PET-MAD-S 1.6 (machine-learned potential) run on BaSrF4 (space group R-3m) finished: single-crystal elastic constant C44 = 32.08 GPa
PET-OMat-S (machine-learned potential) run on Sn3CSi12 (space group P3m1) finished: single-crystal elastic constant C44 = 40.36 GPa, maximum phonon frequency at Γ (simulation cell) = 606.8 cm^-1, mixing enthalpy with respect to P3m1 SnSi3 and P3m1 CSi3 = 12.38 meV per atom, Poisson's ratio (Voigt–Reuss–Hill average) = 0.262, isotropic aggregate VP = 6.304 km s⁻¹, transverse wave speed cT in a polycrystalline solid = 3.583 km s⁻¹
MACE-MPA-0 (machine-learned potential) run on Fe2InSb (space group P-6m2) finished: single-crystal elastic constant C44 = 38.12 GPa
MACE-MPA-0 (machine-learned potential) run on CoCuAl2 (space group P4/mmm) finished: single-crystal elastic constant C44 = 101.4 GPa